{"formula": "NiZn2Al", "sg": "Pmmn", "xc": "r2SCAN meta-GGA", "resistivity times mean free path along worst axis [×10⁻¹⁶ Ω m²]": 14.5}
{"formula": "Y6PtSb2", "sg": "P-62m", "xc": "r2SCAN+rVV10", "resistivity times mean free path along worst axis [×10⁻¹⁶ Ω m²]": 74.0, "spin polarisation of current [%]": 63}
{"formula": "BaNi2Si2", "sg": "P4/nmm", "xc": "r2SCAN meta-GGA", "resistivity times mean free path along worst axis [×10⁻¹⁶ Ω m²]": 63.0}
{"formula": "NpPu2N3", "sg": "Immm", "xc": "r2SCAN meta-GGA", "resistivity times mean free path along worst axis [×10⁻¹⁶ Ω m²]": 215}
{"formula": "Sm2Ru5Ga9", "sg": "I4/mmm", "xc": "r2SCAN meta-GGA", "resistivity times mean free path along worst axis [×10⁻¹⁶ Ω m²]": 44.6}
{"formula": "Sr5In2Ge", "sg": "I4/mcm", "xc": "r2SCAN meta-GGA", "resistivity times mean free path along worst axis [×10⁻¹⁶ Ω m²]": 110, "spin polarisation of current [%]": 5}
{"formula": "Fe3Co", "sg": "Imma", "xc": "r2SCAN meta-GGA", "resistivity times mean free path along worst axis [×10⁻¹⁶ Ω m²]": 12.1, "spin polarisation of current [%]": 68}
{"formula": "ZrNi6Al6", "sg": "Immm", "xc": "r2SCAN meta-GGA", "resistivity times mean free path along worst axis [×10⁻¹⁶ Ω m²]": 28.0, "spin polarisation of current [%]": -4}
{"formula": "Hf2AlGe3", "sg": "Amm2", "xc": "r2SCAN meta-GGA", "resistivity times mean free path along worst axis [×10⁻¹⁶ Ω m²]": 33.8}
{"formula": "ScNbB3", "sg": "Cmcm", "xc": "r2SCAN meta-GGA", "resistivity times mean free path along worst axis [×10⁻¹⁶ Ω m²]": 20.5}
{"formula": "Pd2Zn3", "sg": "R-3m", "xc": "r2SCAN meta-GGA", "resistivity times mean free path along worst axis [×10⁻¹⁶ Ω m²]": 21.7}
{"formula": "Pd2Cu8Zn", "sg": "P-1", "xc": "r2SCAN meta-GGA", "resistivity times mean free path along worst axis [×10⁻¹⁶ Ω m²]": 9.66}
{"formula": "Sr2Rh4PdSn3", "sg": "P-4m2", "xc": "r2SCAN meta-GGA", "resistivity times mean free path along worst axis [×10⁻¹⁶ Ω m²]": 67.0}
{"formula": "Ba3Sr3In2Ga", "sg": "P-62m", "xc": "r2SCAN meta-GGA", "resistivity times mean free path along worst axis [×10⁻¹⁶ Ω m²]": 109, "spin polarisation of current [%]": -10}
{"formula": "CaCoNi", "sg": "Imma", "xc": "r2SCAN meta-GGA", "resistivity times mean free path along worst axis [×10⁻¹⁶ Ω m²]": 19.5, "spin polarisation of current [%]": 27}
{"formula": "TaMo4S10", "sg": "P1", "xc": "r2SCAN+rVV10", "resistivity times mean free path along worst axis [×10⁻¹⁶ Ω m²]": 72.7}
{"formula": "Co2SiP", "sg": "P21/c", "xc": "r2SCAN meta-GGA", "resistivity times mean free path along worst axis [×10⁻¹⁶ Ω m²]": 52.9}
{"formula": "CaRh6Sn6", "sg": "Immm", "xc": "r2SCAN meta-GGA", "resistivity times mean free path along worst axis [×10⁻¹⁶ Ω m²]": 84.0}
{"formula": "ScFe2Pd8", "sg": "C2/m", "xc": "r2SCAN meta-GGA", "resistivity times mean free path along worst axis [×10⁻¹⁶ Ω m²]": 24.7, "spin polarisation of current [%]": 48}
{"formula": "CaNi2Ga2", "sg": "P4/nmm", "xc": "r2SCAN meta-GGA", "resistivity times mean free path along worst axis [×10⁻¹⁶ Ω m²]": 20.0}
{"formula": "ScNb3C4", "sg": "Cmmm", "xc": "r2SCAN meta-GGA", "resistivity times mean free path along worst axis [×10⁻¹⁶ Ω m²]": 14.0}
{"formula": "Sc6RhAg", "sg": "I4/mmm", "xc": "r2SCAN meta-GGA", "resistivity times mean free path along worst axis [×10⁻¹⁶ Ω m²]": 106}
{"formula": "Sr5Cu2Ga", "sg": "I4/mcm", "xc": "r2SCAN meta-GGA", "resistivity times mean free path along worst axis [×10⁻¹⁶ Ω m²]": 38.2, "spin polarisation of current [%]": 10}
{"formula": "SrPtAu", "sg": "Imma", "xc": "r2SCAN meta-GGA", "resistivity times mean free path along worst axis [×10⁻¹⁶ Ω m²]": 29.0}
{"formula": "Pd2Pt9Au", "sg": "P4/mmm", "xc": "r2SCAN meta-GGA", "resistivity times mean free path along worst axis [×10⁻¹⁶ Ω m²]": 6.47, "spin polarisation of current [%]": 6}
{"formula": "La5GaSn2", "sg": "I4/mcm", "xc": "r2SCAN meta-GGA", "resistivity times mean free path along worst axis [×10⁻¹⁶ Ω m²]": 53.6, "spin polarisation of current [%]": 12}
{"formula": "Ni3FeSn2(PO4)6", "sg": "R3", "xc": "r2SCAN+U", "resistivity times mean free path along worst axis [×10⁻¹⁶ Ω m²]": 185, "spin polarisation of current [%]": 100}
{"formula": "Mo2FeNi", "sg": "P4/mmm", "xc": "r2SCAN meta-GGA", "resistivity times mean free path along worst axis [×10⁻¹⁶ Ω m²]": 8.64, "spin polarisation of current [%]": -11}
{"formula": "ZrTi2Ni3PdAs4", "sg": "Pm", "xc": "r2SCAN meta-GGA", "resistivity times mean free path along worst axis [×10⁻¹⁶ Ω m²]": 126}
{"formula": "SrRu4B4", "sg": "P42/n", "xc": "r2SCAN meta-GGA", "resistivity times mean free path along worst axis [×10⁻¹⁶ Ω m²]": 21.4}
{"formula": "V2WRh9", "sg": "R-3m", "xc": "r2SCAN meta-GGA", "resistivity times mean free path along worst axis [×10⁻¹⁶ Ω m²]": 13.9}
{"formula": "Sc6MnP2", "sg": "P-62m", "xc": "r2SCAN meta-GGA", "resistivity times mean free path along worst axis [×10⁻¹⁶ Ω m²]": 64.6, "spin polarisation of current [%]": 3}